First-principles data

Formula & Symmetry & System & Method & Remark & Result \\
\hline
HfZr$_6$C$_2$N$_5$ & No. 44 & - & r²SCAN & - & lattice parameter a 3.264 Å; b lattice parameter 4.606 Å; unit cell dimension c 22.87 Å \\
PbCl$_2$F & No. 139 & - & HSEsol & - & theoretical VBM–CBM gap 1.53 eV \\
(001) NiFe$_2$Se$_4$ surface & No. 12 & 15.6 Å film & r²SCAN & doubtful & magnetic moment 0.59 μB/atom \\
Ba$_2$LaTaO$_6$ & No. 12 & lead at the tantalum position ($\mathrm{Pb_{Ta}}$), 1 in 4 & B1WC & - & theoretical largest gap near E$_F$ 3.400 eV; theoretical energy gap between occupied and unoccupied states 0.000 eV; net spin magnetic moment per cell 0.996 Bohr magnetons; largest local magnetic moment (spin contribution) 0.140 Bohr magnetons \\
MnIr2Al3 & P4/mmm & - & MS-B86bl & - & density of states within about 0.4 eV of the Fermi energy 0.309 states/eV per atom; spin polarisation near the Fermi level -8.68 %; largest local magnetic moment (spin contribution) 2.576 Bohr magnetons \\
Cu$_4$Ge$_2$Te$_3$Se$_3$ & No. 1 & - & r²SCAN & - & mean atomic volume 24.1 A^3/atom \\
(010) Y$_5$TeSe$_5$ surface & No. 12 & 8.6 Å film & HSE06 & - & work function Φ 2.82 eV \\
InGa$_4$P$_2$Sb$_3$ & No. 160 & neutral antimony monovacancy ($\mathrm{V_{Sb}}$) (site 1 of 3), 30-atom cell & BLYP & - & density of states within about 0.4 eV of the Fermi energy 0.214 states/eV per atom \\